Simulation summary

| Formula | Case | Method | Remark | Result |
|---|---|---|---|---|
| a 6-layer stack of WSe2 in AbA BcB AbA CaC BcB CaC stacking | sites lettered from the bottom, anions in capitals | optB86b-vdW | not checked against measurements; sensitive to the choice of valence shells | interlayer binding energy per unit area per interface 24.85 meV Å⁻² |
| ZrSSe-on-ZrS2 bilayer, with the ZrSSe layer ordered S-Zr-Se upward, going from AbC AbC to AbC BcA stacking by sliding | stacking written from the bottom layer up, anion sites capitalized, lattice mismatch fully accommodated by strain | optB86b-vdW | not checked against measurements; sensitive to the choice of valence shells | E_bind in the AbC AbC stacking 21.98 meV Å⁻²; sliding barrier starting from the AbC AbC stacking configuration 30.27 meV per unit cell; interlayer sliding barrier per area (AbC AbC start) 2.581 meV Å⁻²; interlayer sliding barrier out of the AbC BcA stacking 2.55 meV per unit cell; peak interlayer shear stress out of AbC AbC stacking 465 MPa |
| 5-layer MoSe2 in the AbA/BcB/AbA/BcB/CaC stacking order | stacking written from the bottom layer up, anion sites capitalized | optB86b-vdW | not checked against measurements; sensitive to the choice of valence shells | interlayer binding energy per unit area per interface 24.98 meV Å⁻² |
| bilayer of MoSiGeN4 (N-Si-N-Mo-N-Ge-N from the bottom) on MoSi2N4 sliding from AbBcBbA BaAcAaB to AbBcBbA CbBaBbC stacking | stacking written from the bottom layer up, anion sites capitalized, lattice mismatch fully accommodated by strain | rev-vdW-DF2 | not checked against measurements; this method probably binds layers somewhat too strongly | interlayer binding energy (in AbBcBbA BaAcAaB stacking) 25.69 meV/Å²; sliding barrier (out of AbBcBbA BaAcAaB stacking) 42.94 meV per unit cell; sliding barrier per area (out of AbBcBbA BaAcAaB stacking) 5.783 meV/Å²; sliding barrier (out of AbBcBbA CbBaBbC stacking) 0.48 meV per unit cell |
| parallel-aligned 2L GaSe under interlayer sliding from AbbA-BccB to AbbA-CaaC stacking | εxx = εyy = -4%, atomic planes listed from the bottom, A/B/C for anions and a/b/c for cations | LDA | not checked against measurements; the LDA lacks long-range dispersion | interlayer cohesive energy 8.45 meV Å⁻² |
| bilayer of WSiGeN4 (N-Si-N-W-N-Ge-N from the bottom) on WSi2N4 sliding from AbBcBbA BaAcAaB to AbBcBbA CbBaBbC stacking | stacking written from the bottom layer up, anion sites capitalized, lattice mismatch fully accommodated by strain | optB86b-vdW | not checked against measurements; this method probably binds layers somewhat too strongly | interlayer binding energy (in AbBcBbA BaAcAaB stacking) 30.27 meV/Å²; sliding barrier (out of AbBcBbA BaAcAaB stacking) 44.01 meV per unit cell; sliding barrier per area (out of AbBcBbA BaAcAaB stacking) 5.912 meV/Å²; sliding barrier (out of AbBcBbA CbBaBbC stacking) 0.56 meV per unit cell |
| 3-layer stack of α-In2Se3-type In2S3 (fourfold side down) in AbBcA BaAcB AbBcA stacking | stacking written from the bottom layer up, anion sites capitalized | optB86b-vdW | not checked against measurements; rough, as the gap is nearly or fully closed; this method probably binds layers somewhat too strongly | interlayer binding energy per unit area per interface 20.67 meV Å⁻² |